Within r2SCAN, a Ga atom (bonded to 4 O; 2.81 Å from the defect) at an O vacancy holding two H (charge 0; as two H on metals; the missing O was bonded to 2 In and 1 Ga; nearest metals In at 2.0 Å, Ga at 2.0 Å, In at 2.9 Å, Ga at 3.6 Å and Ga at 3.9 Å) in am-InGaZnO4 (remark: not checked against measurements; a learned potential made the glass; includes a lasting rearrangement of the glass; with the core hole its sign may differ) is found to have an initial-state Ga 1s core-level shift (CLS) from the mean Ga binding energy in the defect-free film of 0.07 eV and an initial-state contribution to the Ga 1s binding energy shift, referenced to the same atom with no defect present of -0.01 eV.